DFT results

Crystal	Symmetry	System	Method	Remark	Result
LuCuSi	P63/mmc, No. 194	Y dopant on a Lu site (Y_{Lu}), 1 in 8	DFT-HSE06	-	energy of substitution -0.18 eV
Sn2Mo2S5Se3	Cm	sheet, 1 layer	HSE06+D3	-	cleaving energy 0.27 J m⁻²
GdCrO4	-	(110) film, about 10 Å thick, with S for the outermost O	DFT-PBEsol	-	E_vac − EF 5.16 eV
Nb2Mo2C3	C2/m	Hf substituting for Nb, 1 in 8	AM05	doubtful: it includes the strain energy of another functional's geometry	energy of substitution -1.02 eV
MgYAl	P-62m, No. 189	-	DFT-r2SCAN	-	formation energy per atom -0.38 eV per atom
orthorhombic cobalt diselenide	Pnnm, No. 58	Al dopant on a Co site (Al_{Co}), 1 in 8	PET-OMat-S (machine-learned potential)	-	energy of substitution -0.22 eV
La2RhAl4Ge2	C2/m, No. 12	neutral Ge vacancy (V_{Ge}), 36-atom cell, from the pure elements	MACE-MPA-0 (machine-learned potential)	-	defect formation enthalpy ΔHf 2.29 eV
MgCN2 (magnesium carbodiimide)	R-3m, No. 166	(11-20) surface, 4.9 Å film	SCAN	-	E_vac − E_CBM 1.73 eV
HfZr5TiN7	Cm	P substituting for N (site 2 of 7), 1 in 21	DFT-HSE06	-	N(E) within ~0.4 eV of EF 0.294 states/eV per atom
theta-aluminum(III) oxide	-	(001) surface, 10.9 Å film	DFT-r2SCAN	-	valence band maximum below the vacuum level 6.85 eV
Ca2CrN3	P-1, No. 2	Na dopant on a Ca site (Na_{Ca}) (site 1 of 2), 1 in 12	DFT-r2SCAN	-	net magnetic moment of the simulation cell (spin only) 1 μ_B; maximum site-projected spin moment 0.408 μ_B
In3AlN3P	P3m1	(11-20) surface, 8.9 Å film	HSE12	-	calculated E_gap 1.02 eV